Computed values

cubic indium germanate was studied in r2SCAN+rVV10, where its density ρ equals 7.05 g/cm³, its energy above the convex hull of competing phases equals -16 meV atom⁻¹ and its cohesive energy of the solid equals 4.95 eV atom⁻¹. Within DFT-r2SCAN, orthorhombic Fe3B4 (Immm) is found to have a volume per atom of 8 Å³ per atom. Within DFT-r2SCAN, monoclinic Ag2BeSiSe4 (Pc) is found to have a net magnetic moment μ of 0.0 μB/atom. Within r2SCAN+rVV10, cubic ZnTe (zinc telluride) (F-43m) is found to have a density ρ of 5.67 g/cm³ and a cohesive energy of the solid of 2.61 eV atom⁻¹. In experiments on it, the density is 5.72 g/cm³ (zincblende, 300 K) and the cohesive energy is 109 kcal/mol (ZnS type, atomization enthalpy at 298 K, thermochemical cycle).